First-principles data

Within SCAN, vanadium digermanide (I4/mmm, tetragonal) (remark: doubtful: it includes the strain energy of another functional's geometry) is found to have an energy difference ΔE with respect to the Fddd phase of -17.58 meV per atom.